Formula, Symmetry, Theory, Ionisation energy by HSE06 [eV], Electron affinity by HSE06 at the most stable face [eV]
Ca4Bi9CdSbO30 (0001), "P312, no. 149", "HSE06, as a correction to r2SCAN+rVV10", 8.93, 6.55